revPBE run on AlFe3Co2Ni2 (I4mm, No. 107) (remark: doubtful: it includes the strain energy of another functional's geometry) finished: enthalpy of mixing ΔH_mix from the P4/mmm end members Fe2CoNi and Al2CoNi = -16.45 meV/atom